Computed values

We ran DFT-HSE06 on amorphous InMgZnO with metal composition In:Mg:Zn = 3:1:2 in atomic ratio (remark: a learned potential made the glass; this method's gaps are too narrow, to judge by measurements; larger cells give narrower gaps) and found that its theoretical gap with tail states is 2.11 eV.